Computed values

When heavily Se-doped GaAlAs2 (P-4m2) with 3.12% substitution on the As sublattice (6.8×10²⁰ cm⁻³) (ordered alloy host at its undoped r2SCAN lattice constants, with a periodic neutral impurity array) is calculated with r2SCAN (remark: not checked against measurements; rough, as the carriers share unlike valleys), the mean linear lattice strain if the cell were freed is 0.132 %, the lattice strain along c if the cell were freed is 0.159 %, the lattice strain perpendicular to c if the cell were freed is 0.119 %, the linear lattice strain per dopant density is 1.93 Å³ and the calculated change in the band gap from the dopants' lattice strain alone is -0.013 eV.
When Se-doped Ge (Fd-3m, 3.12 at.% substitutional Se, 1.4×10²¹ cm⁻³) (periodically doped with neutral impurities, r2SCAN cell parameters from before doping) is calculated with r2SCAN, the mean linear lattice strain if the cell were freed is 0.531 % and the linear lattice strain per dopant density is 3.88 Å³.
When In2O3 (Ia-3) with Sb on 1.56% of the In sites (4.8×10²⁰ cm⁻³) (periodic array of neutral dopants, site beside 6 O, at the undoped r2SCAN lattice) is calculated with r2SCAN (remark: not checked against measurements), the mean linear lattice strain if the cell were freed is 0.122 %, the linear lattice strain per dopant density is 2.55 Å³ and the calculated change in the band gap from the dopants' lattice strain alone is -0.021 eV.
We ran r2SCAN on cubic SrTiO3 (Pm-3m) with a 3.7% Y fraction on the Sr sublattice (6.2×10²⁰ cm⁻³) (periodically doped with neutral impurities, r2SCAN cell parameters from before doping) (remark: not checked against measurements; forms that distort the whole host were lower) and found that its mean linear lattice strain if the cell were freed is -0.051 %, its linear lattice strain per dopant density is -0.82 Å³ and its calculated change in the band gap from the dopants' lattice strain alone is 0.003 eV.
When bulk InSb (F-43m) in which 1.56% of the antimony sites are occupied by oxygen (impurity density 2.3×10²⁰ cm⁻³) (periodic neutral dopants, pristine r2SCAN+rVV10 cell) is calculated with r2SCAN (remark: not checked against measurements), the mean linear lattice strain if the cell were freed is -0.316 %, the linear lattice strain per dopant density is -14.02 Å³ and the calculated change in the band gap from the dopants' lattice strain alone is 0.058 eV.